Calculated properties

formula & space group & method & largest atomic magnetic moment [μ_B] & J_s [T] & energy of the lowest non-ferromagnetic order relative to the ferromagnetic state [meV per magnetic atom] \\
\hline
EuH₂ (europium(II) hydride) & Pnma & r²SCAN & 6.60 & 2.04 & 14 \\